{"formula": "orthorhombic silicon diselenide (010)/anti-Ruddlesden-Popper Ca4P2O(101) heterojunction", "xc": "r2SCAN+rVV10 with HSE06 band edges", "valence band discontinuity ΔEv (positive if higher in SiSe2) [eV]": -2.09, "conduction band discontinuity ΔEc (positive if higher in SiSe2) [eV]": -1.47}